compound  space group  system  functional  remark  result
pristine (100) surface of TiN  -  reaction MoO2Cl2 → MoO2Cl* + Cl* at a full inhibitor layer of HCOOH (bound by HCOOH → CHO2* + ½ H2; 5.6 per nm²), A = 1.78 nm², P = 10 Pa  transition-state theory on r2SCAN+rVV10  not checked against measurements; from a constrained structure, not a true saddle; other bonds change too; the inhibitors move aside, over an unknown barrier; the product can fall back, so it assumes a further step that takes 1 s; with estimated vibrations  log10 of the net rate per site in s⁻¹, ignoring competing reactions (250 °C) -14.9; log10 of the net rate per site in s⁻¹, ignoring competing reactions (400 °C) -14.6; log10 of the net rate per site in s⁻¹, ignoring competing reactions (550 °C) -14.5
cleavage of hydrogen from surface-bound AlH(CH3), with Al(CH3) and H both staying adsorbed, on Al3Ti(110) terminated by aluminum  -  -  r2SCAN+rVV10//rev-vdW-DF2  the same calculation in rev-vdW-DF2 missed its lab check  activation barrier from the adsorbed reactant 0.33 eV
a-In–Ga–Zn–O with cation ratio In:Ga:Zn = 1:3:6  -  O atom (of a hydroxyl; neighbours Ga at 1.89 Å (which has 4 O), Zn at 2.00 Å (4 O); H at 0.969 Å; 0.97 Å from the defect) at interstitial H (charge +1; as a hydroxyl; nearest metals Ga at 2.4 Å, Zn at 2.4 Å, Ga at 2.6 Å, In at 2.9 Å and Ga at 3.1 Å)  LAK ΔSCF on r2SCAN geometries  a learned potential made the glass; without the cell's charged background, about 0.2 eV higher per unit of positive charge  core-level O 1s binding-energy shift (relative to its element's mean in the defect-free film) 1.78 eV
the aqueous cleavage of the Zn-O bond of Zn(OH)(H2O)2-OGa(OH)2(H2O) (a cluster model of an oxide of In, Ga, Zn or Sn, such as IGZO or ITO) by HF  -  3 further explicit waters, etchant at 1 mol/L, a path on which the metal first binds the new group  r2SCAN-D4/SMD//B3LYP-D4  this method missed its lab check; the change with temperature is unreliable; the metal has fewer neighbors than in many solids, so may react far more easily than its film; the metal may hold too few waters; ωB97M-V's barriers on metals are below measured ones; forms with a further bridge, which can be much lower, were left out  log10 of the Eyring rate per bond in s⁻¹ (80 °C, 1 mol/L of etchant) 9.2
disordered RuO2 layer on Ru(0001), with 3.8 OH per nm² (a model of ruthenium's native oxide)  -  reaction O-H* + SiMe2(NMe2)2 → O-SiMe2(NMe2)* + HNMe2 (SiMe2(NMe2)2 = bis(dimethylamino)dimethylsilane), 1.57 nm² cell, gas at 10 Pa  transition-state theory on optB88-vdW//r2SCAN+rVV10  r2SCAN+rVV10 missed its lab check on sticking probabilities; a higher saddle may lie on the way; includes a change of the surface's moments; includes a rearrangement of the surface; its electronic state is in doubt; one patch of a glass that a learned potential made; with estimated vibrations  Arrhenius activation energy of the reaction from the adsorbed state (250 °C) 0.54 eV; log10 of the rate constant of the reaction from the adsorbed state in s⁻¹ (250 °C) 9.1
homonuclear pair of neutral zinc atoms in isolation  -  head-on approach along the lowest potential curve found, at the stated c.m. energy  scalar-relativistic ωB97M-V  not checked against measurements  distance of closest approach (at 1 eV) 2.172 Å; distance of closest approach (at 3 eV) 1.863 Å; distance of closest approach (at 10 eV) 1.541 Å; distance of closest approach (at 30 eV) 1.269 Å; distance of closest approach (at 100 eV) 1.007 Å; distance of closest approach (at 300 eV) 0.781 Å
aqueous-phase [CrF(H2O)5]+  -  octahedral environment, total spin 2  ωB97M-V/SMD//B3LYP-D4 with no outer waters  -  intrinsic atomic orbital charge on Cr 1.27 e; intrinsic atomic orbital charge on the F ligand -0.76 e; mean intrinsic atomic orbital charge per water ligand 0.10 e; intrinsic atomic orbital charge on the most positive H 0.437 e; spin population on Cr 3.86
gas-phase reaction TiI4 + NH3 → TiI3(NH2) + HI  -  -  r2SCAN-D4//PBE0-D3(BJ)  not checked against measurements  reaction enthalpy at 298 K 59.3 kJ/mol
F⁻-induced rupture of the Si–Si bond in the model SiGe cluster SiH2(OH)-Si(GeH3)3 in water  -  3 added explicit waters, c(etchant) = 1 mol/L, along the associative path  ωB97M-V/SMD//B3LYP-D4  this method missed its lab check; the change with temperature is unreliable  Gibbs energy barrier at 80 °C (largest rise from the reactants or any minimum reached first) 50.2 kJ/mol; log10 of the Eyring rate per bond in s⁻¹ (80 °C, 1 mol/L of etchant) 5.4
Ni3Si  Pm-3m, #221  carbon trapped by the nickel vacancy, C in 5-fold Ni coordination  RPBE on rescaled r2SCAN geometries  not checked against measurements  binding energy of interstitial C to the vacancy (positive if they attract, without zero-point energy) 0.42 eV; binding energy of interstitial C to the vacancy (positive if they attract, with zero-point energy from r2SCAN) 0.43 eV
rhombohedral AlF3  -  Cu dopant on an Al site, using elemental reference phases for the atomic chemical potentials  rev-vdW-DF2 with HSE06 band edges  not checked against measurements  formation energy with Fermi level in mid gap 8.71 eV; most stable charge with Fermi level in mid gap -1 e
amorphous HfO2 surface bearing 6.7 OH groups per nm²  -  reaction HfCl4 → HfCl3* + Cl* at a full inhibitor layer of aniline (bound by aniline + OH* → C6H6N* + H2O; 4.2 per nm²), A = 1.19 nm² per cell  HSE06-D3(BJ)//r2SCAN+rVV10  not checked against measurements; one patch of a glass that a learned potential made; other bonds change too  reaction energy (from the separated reactants to the adsorbed products) 0.70 eV
reaction Al(C2H5)(Cp)* → Al(C2H5)* + (Cp)* on Al/Ir-terminated IrAl(110)  -  -  harmonic transition-state theory on r2SCAN+rVV10//rev-vdW-DF2  the same calculation in rev-vdW-DF2 missed its lab check on barriers; the barrier may be too low, as DFT didn't follow the whole path  log10 of the forward rate constant in s⁻¹ (200 °C) -1.5; log10 of the forward rate constant in s⁻¹ (300 °C) 1.1; log10 of the forward rate constant in s⁻¹ (400 °C) 3.0; log10 of the backward rate constant in s⁻¹ (300 °C, per site at unit coverages) 2.8
RhSi  Pnma, #62  off-center H on the Rh site  PBEsol  not checked against measurements  formation energy relative to that of H's most stable site (extreme Rh-rich limit, where a native defect costs no energy) 3.75 eV; formation energy relative to that of H's most stable site (extreme Si-rich limit, where a native defect costs no energy) 0.35 eV; formation energy relative to that of H's most stable site (chemical potentials midway between their two extremes) 1.85 eV
GaP  -  S dopant on a P site, charge +1, defect conc. 1E20 cm-3, w/o free-carrier scattering  PBEsol (partly with r2SCAN force constants) + T-matrix and Boltzmann transport  the same calculation in r2SCAN missed its lab check on dopants that give free carriers; the defect's scattering is probably a little low  lattice thermal conductivity at 200 K 120 W/(m K); lattice thermal conductivity at 400 K 55.1 W/(m K); lattice thermal conductivity at 600 K 34.0 W/(m K)
a regular Al-O bond near the interface of amorphous Al2O3 on β-Ga2O3(-201)  -  1.7 Å into the amorphous Al2O3 from interface 1, total charge 0, reaction: among the atoms of Al-O + H2, a step that breaks Al-O and forms Al-H  RPBE  one path at one site in one model; an end point may not be fully relaxed; the path dips below its start; not checked against measurements  energy of the initial state relative to the neutral site alone and H2 in the gas 2.81 eV